First-principles data

Q: What does HSE06 hybrid DFT give for hexagonal intermetallic AgCu2Sn2 [#187] (remark: doubtful: it includes the strain energy of another functional's geometry)?
A: The E_f is 0.20 eV/atom.

Task: estimate the r²SCAN+rVV10 result for tetragonal In4PAs2Sb [#111] (remark: doubtful: it includes the strain energy of another functional's geometry).
Answer: E_f -0.29 eV/atom